First-principles data

compound, space group, case, theory, remark, result, measured
Bi4Se3O4, Amm2, -, evGW0@r2SCAN, -, computed band-gap energy 1.29 eV, -
SrZnBiH, P3m1, "(11-20) surface, 13.5 Å film", DFT-r2SCAN, -, electron affinity 2.86 eV, -
EuFCl, P4/nmm, "(100) surface plane, t_film = 8.0 Å", DFT-HSE06, -, net magnetic moment μ 2.33 μ_B/atom, -
TlInF3, C2/m, "(010) surface plane, t_film = 8.7 Å", HISS, -, electron affinity 2.72 eV, -
Mg25Sn2Te27, Cm, closely spaced dopants, PBEsol0, -, computed largest Eg near the Fermi energy 2.426 eV; computed HOMO-LUMO energy gap ΔEHL 2.426 eV, -
MgHgO2, C2/c, "(001) surface, 10.7 Å film", rSCAN, doubtful: it includes the strain energy of another functional's geometry, surface formation energy 0.40 J m⁻², -
LaLuO3, Pnma, -, DFT-HSE06, -, computed largest Eg near the Fermi energy 6.361 eV; computed HOMO-LUMO energy gap ΔEHL 6.361 eV, optical gap 5.6 eV (perovskite)
Ga7P2As4Sb, Cm, "neutral arsenic antisite on the gallium site (site 2 of 7), 42-atom supercell, referenced to the pure elements", DFT-r2SCAN, -, formation energy 2.30 eV, -
Y3Ni2AuIn3, P-62m, "(10-10) surface plane, t_film = 6.5 Å", vdW-DF2, -, computed band-gap energy 0.00 eV, -
TiPt8, -, "slab model of the (100) surface, ≈8-Å-thick layer", DFT-PBEsol, -, computed band-gap energy 0.00 eV, -
Cd4I5Br3, Pm, -, r2SCAN+D3(BJ), -, conduction-band effective mass 0.62 m₀, -
TaVAl, Imma, "neutral vanadium antisite on the tantalum site, 36-atom supercell", DFT-HSE06, -, DOS within ~0.4 eV of EF 0.573 states/eV per atom, -
Cd3ZnSe2Te2, Amm2, "arsenic substituting for tellurium, 1/8 substitution", DFT-r2SCAN, -, computed largest Eg near the Fermi energy 0.796 eV; computed HOMO-LUMO energy gap ΔEHL 0.000 eV, -
Nb4B2SnAs, P-6m2, "vanadium substituting for niobium (site 1 of 2), 1/16 substitution", DFT (LDA), -, DOS within ~0.4 eV of EF 0.373 states/eV per atom, -
La2Pd4InSi3, P-4m2, "neutral hydrogen interstitial, 30-atom supercell, referenced to the pure elements", DFT-HSE06, doubtful: it includes the strain energy of another functional's geometry, formation energy 0.20 eV, -
RhPt, R-3m, "(10-11) surface plane, t_film = 7.0 Å", DFT-PBEsol, -, computed band-gap energy 0.00 eV, -